Simulation summary

When the neutral point defect V_I (next to 1 Zr) in monoclinic CuI₆Zr (C2) (32 atoms/cell) is calculated with HSE06+D3(BJ), the theoretical maximum gap around the Fermi energy is 1.321 eV, the theoretical ε(lowest unoccupied) − ε(highest occupied) is 0.753 eV, the cell spin magnetic moment is 3 μ_B and the maximum local spin moment is 0.400 μ_B. When the point defect As_Cd in černýite (copper cadmium tin sulphide) (1 in every 4 substituted) is calculated with HSE, the theoretical maximum gap around the Fermi energy is 0.363 eV and the theoretical ε(lowest unoccupied) − ε(highest occupied) is 0.000 eV. As measured, undoped Cu2CdSnS4 (stannite, I-42m) has a band gap of 1.24 eV (300 K, direct, average or recommended value). When the point defect Ta_Nb (4-fold site) in orthorhombic sodium triniobate (NaNb₃O₈) (Pmmn) (1 in every 12 substituted) is calculated with r²SCAN, the theoretical maximum gap around the Fermi energy is 3.050 eV and the theoretical ε(lowest unoccupied) − ε(highest occupied) is 3.050 eV. When the point defect In_Hg in orthorhombic HgSSeZn (P222₁) (1 in every 8 substituted) is calculated with HSE, the theoretical maximum gap around the Fermi energy is 1.075 eV and the theoretical ε(lowest unoccupied) − ε(highest occupied) is 0.000 eV. We ran HSE on the neutral point defect V_Ga (site 2 of 3) in orthorhombic Al₂Ga₅InN₈ (C222) (32 atoms/cell) and found that its theoretical maximum gap around the Fermi energy is 1.072 eV, its theoretical ε(lowest unoccupied) − ε(highest occupied) is 1.072 eV, its cell spin magnetic moment is 3 μ_B and its maximum local spin moment is 0.645 μ_B. We ran TASK on the neutral point defect Caᵢ in hexagonal CaO₃Pd (P6₃22) (30 atoms/cell) and found that its theoretical maximum gap around the Fermi energy is 1.093 eV and its theoretical ε(lowest unoccupied) − ε(highest occupied) is 0.000 eV. We ran MS-PBEl on the neutral point defect V_Sb in tetragonal O₄RhSb (I4₁md) (24 atoms/cell) and found that its theoretical maximum gap around the Fermi energy is 0.540 eV and its theoretical ε(lowest unoccupied) − ε(highest occupied) is 0.000 eV. We ran LDA on rhombohedral AlBi₂FeO₆ (R3̄) (remark: not the ground state) and found that its theoretical maximum gap around the Fermi energy is 0.709 eV and its theoretical ε(lowest unoccupied) − ε(highest occupied) is 0.709 eV. When monoclinic Mg₅O₈Zn₃ (P2/m) is calculated with r2SCAN+rVV10, the theoretical maximum gap around the Fermi energy is 3.720 eV and the theoretical ε(lowest unoccupied) − ε(highest occupied) is 3.720 eV. We ran HSE on the point defect Ba_Sr in orthorhombic strontium tin oxide (SrSnO₃) (Imma) (doped with 12.5% barium) and found that its theoretical maximum gap around the Fermi energy is 3.290 eV and its theoretical ε(lowest unoccupied) − ε(highest occupied) is 3.290 eV. In the lab, SrSnO3 (Pnma) shows an optical gap of 3.88 eV (298 K, direct allowed, undoped sample, UV-visible absorption). We ran HSE on a neutral Li interstitial in RbAsO2 (Pbcm) (32-atom cell) and found that its theoretical maximum gap around the Fermi energy is 3.557 eV, its theoretical ε(lowest unoccupied) − ε(highest occupied) is 0.864 eV, its cell spin magnetic moment is 1 μ_B and its maximum local spin moment is 0.152 μ_B. We ran HSE on the neutral point defect V_Pb (site 1 of 4) in monoclinic Pb₇S₂Se₂Te₃ (C2/m) (42 atoms/cell) and found that its theoretical maximum gap around the Fermi energy is 1.056 eV and its theoretical ε(lowest unoccupied) − ε(highest occupied) is 0.000 eV. We ran r2SCAN+rVV10 on the point defect Si_Sn (site 1 of 2) in trigonal GeSSe₅Sn₂ (P3m1) (1 in every 8 substituted) and found that its theoretical maximum gap around the Fermi energy is 0.205 eV and its theoretical ε(lowest unoccupied) − ε(highest occupied) is 0.205 eV. We ran HSE on the point defect Sb_S in monoclinic Ag₂In₂SSe₃ (C2) (1 in every 4 substituted) and found that its theoretical maximum gap around the Fermi energy is 0.412 eV and its theoretical ε(lowest unoccupied) − ε(highest occupied) is 0.000 eV. When trigonal F₆Rb₂Rh (P3̄m1) is calculated with HSE12 (remark: doubtful), the theoretical maximum gap around the Fermi energy is 2.933 eV. When alpha-Ga₄GeO₈ is calculated with HSE, the theoretical maximum gap around the Fermi energy is 4.250 eV and the theoretical ε(lowest unoccupied) − ε(highest occupied) is 4.250 eV. We ran DSH on triclinic CuO₇Rb₄Si₂ (P1̄) and found that its theoretical maximum gap around the Fermi energy is 6.686 eV, its theoretical ε(lowest unoccupied) − ε(highest occupied) is 6.686 eV and its maximum local spin moment is 0.864 μ_B. When MgGd3AlS7 (P63) is calculated with HISS, the theoretical maximum gap around the Fermi energy is 3.796 eV, the theoretical ε(lowest unoccupied) − ε(highest occupied) is 3.796 eV and the maximum local spin moment is 7.017 μ_B. When N substituting for O (next to 1 Hf and 2 Sn) in HfSn2GeO8 (P-4m2) (1 in 16) is calculated with GGA-PBEsol (remark: doubtful), the theoretical maximum gap around the Fermi energy is 0.902 eV. We ran PBE0 on Na4MoN2O2 (P-1) and found that its theoretical maximum gap around the Fermi energy is 4.202 eV and its theoretical ε(lowest unoccupied) − ε(highest occupied) is 4.202 eV. We ran r2SCAN+rVV10 on the point defect Sn_In (site 1 of 6) in trigonal AlIn₃N₄ (P3m1) (1 in every 18 substituted) and found that its theoretical maximum gap around the Fermi energy is 0.254 eV and its theoretical ε(lowest unoccupied) − ε(highest occupied) is 0.000 eV. When the neutral point defect V_Se (3-fold site) in monoclinic HfK₂Li₂Se₄ (C2/m) (27 atoms/cell) is calculated with HSE, the theoretical maximum gap around the Fermi energy is 1.999 eV and the theoretical ε(lowest unoccupied) − ε(highest occupied) is 0.486 eV. We ran LC-ωPBE on the point defect Bi_Se in tetragonal AsCuGa₂Se₂ (I4̄m2) (1 in every 10 substituted) (remark: doubtful: a hybrid seldom loses a moment, so this one has probably kept a false state from its start) and found that its theoretical maximum gap around the Fermi energy is 1.450 eV, its theoretical ε(lowest unoccupied) − ε(highest occupied) is 0.000 eV, its cell spin magnetic moment is 0.000 μ_B and its maximum local spin moment is 0.000 μ_B. When the point defect Pb_Sn in orthorhombic I₅KSn₂ (Fmmm) (1 in every 8 substituted) is calculated with M06-SX (remark: doubtful: the cells may differ in a second way, such as a distortion that only some of them made, so their differences needn't come from the stated change), the theoretical maximum gap around the Fermi energy is 2.686 eV and the theoretical ε(lowest unoccupied) − ε(highest occupied) is 2.686 eV.